First-principles data

We ran PBEsol (partly with r²SCAN force constants) + T-matrix and Boltzmann transport on silicon-site chromium (CrSi) in 4H-silicon carbide (4H polytype, hexagonal (h) Si site, neutral, 2 unpaired electrons, 1e20 defects/cm³) (remark: the same calculation in r2SCAN missed its lab check; leaves out scattering by the defect's spin or reorientation; from a small supercell, whose images affect the defect strongly) and found that its average phonon-defect scattering rate at 2 THz due to the mass difference only is 0.065 ns⁻¹, its average phonon-defect scattering rate at 3 THz due to the mass difference only is 0.38 ns⁻¹, its average phonon-defect scattering rate at 4 THz due to the mass difference only is 1.5 ns⁻¹, its average phonon-defect scattering rate at 6 THz due to the mass difference only is 19 ns⁻¹, its average phonon-defect scattering rate at 8 THz due to the mass difference only is 73 ns⁻¹ and its average phonon-defect scattering rate at 12 THz due to the mass difference only is 37 ns⁻¹.